Formula	System	Method	Remark	Result
bare W(110)	reaction AlCl3 → AlCl2* + Cl* at a full inhibitor layer of butanethiol (bound by BuSH → C4H9S* + ½ H2; 6.1 per nm²), less one molecule per cell,, 1.48 nm² cell, gas at 10 Pa	transition-state theory on optB88-vdW//r²SCAN+rVV10	not checked against measurements; from a constrained structure, not a true saddle; the inhibitors move aside, over an unknown barrier; the rate leaves out the wait in a deeper state, so may be far too fast; the reference layer relaxed to a lower form; the top may be a constrained point on the way into the layer; with estimated vibrations	log10 of the rate constant from the adsorbed state in s⁻¹ at 250 °C 3.8
Ru (0001), bare	HfCl4 adsorbed on a full inhibitor layer of 1-octanethiol (bound by OctSH → C8H17S* + ½ H2; 5.7 per nm²), less one molecule per cell,, 1.57 nm² slab cell, gas phase at 10 Pa	transition-state theory on r²SCAN+rVV10	not checked against measurements; it binds more strongly between the inhibitors; rates may be too high at low temperature; the reference layer relaxed to a lower form; with estimated vibrations	log10 θ$_{eq}$ of the intact molecule at 250 °C, neglecting reactions -10.1
clean TiN(100) surface	reaction [C8H17S]* + Ru(tmm)(CO)3 → [C8H17S]Ru(tmm)(CO)2* + CO (Ru(tmm)(CO)3 = tricarbonyl(trimethylenemethane)ruthenium) at a full inhibitor layer of 1-octanethiol (bound by OctSH → C8H17S* + ½ H2; 5.6 per nm²), less one molecule per cell,, supercell area of 1.78 nm²	optB88-vdW//r²SCAN+rVV10	not checked against measurements; from a constrained structure, not a true saddle; the reference layer relaxed to a lower form	transition-state energy relative to the separated reactants 2.80 eV
amorphous HfO$_2$ with 6.7 OH per 100 Å² of surface	tris(methylcyclopentadienyl)yttrium adsorbed on a full inhibitor layer of butanethiol (bound by BuSH + OH* → C4H9S* + H2O; 3.3 per nm²), less one molecule per cell,, 1.19 nm² slab cell, gas phase at 10 Pa	transition-state theory on optB88-vdW//r²SCAN+rVV10	not checked against measurements; one patch of a glass that a learned potential made; with estimated vibrations	log10 θ$_{eq}$ of the intact molecule at 250 °C, neglecting reactions -0.2
bare Cu(111)	reaction [C2H5O]* + HfCl4 → Cl* + [C2H5O]HfCl3 at a full inhibitor layer of ethanol (bound by EtOH → C2H5O* + ½ H2; 4.7 per nm²), 1.48 nm² cell, gas at 10 Pa	transition-state theory on rev-vdW-DF2//r²SCAN+rVV10	not checked against measurements; a lower path may exist; from a constrained structure, not a true saddle; the top may be a constrained point on the way into the layer; with estimated vibrations	log10 of the rate constant from the adsorbed state in s⁻¹ at 250 °C 9.0
amorphous SiO$_2$ with 4.1 OH per 100 Å² of surface	Mo(CO)6 adsorbed on a full inhibitor layer of (dimethylamino)dimethyl(octyl)silane (bound by SiMe2(nOct)(NMe2) + H* → SiC10H23* + C2H7N; 2.8 per nm²), less one molecule per cell,, supercell area of 1.45 nm²	ωB97M-V//r²SCAN+rVV10	not checked against measurements; a better pose may have been missed; one patch of a glass that a learned potential made; the reference layer relaxed to a lower form; the slab has a lower form	adsorption energy of the intact molecule, negative when bound -0.58 eV
Mo (110), bare	reaction [CHO2]* + Mo(CO)6 → [CHO2]Mo(CO)5* + CO at a full inhibitor layer of HCOOH (bound by HCOOH → CHO2* + ½ H2; 7.2 per nm²), less one molecule per cell,, 1.54 nm² slab cell, gas phase at 10 Pa	transition-state theory on rev-vdW-DF2//r²SCAN+rVV10	not checked against measurements; with estimated vibrations	250 °C desorption rate constant of the gaseous product, as log10(k/s⁻¹) 2.3; log10 of the reactive sticking probability at 250 °C -16.9
amorphous Al2O3 with 7.2 F per nm²	reaction F* + MoCl5 → Cl* + MoFCl4, 1.11 nm² cell	rev-vdW-DF2//r²SCAN+rVV10	not checked against measurements; one patch of a glass that a learned potential made; other bonds change too; the slab has a lower form	energy of the adsorbed products relative to the separated reactants -1.27 eV; ΔE, separated reactants → separated products 1.23 eV; desorption energy E$_{des}$ of the gas-phase product 2.49 eV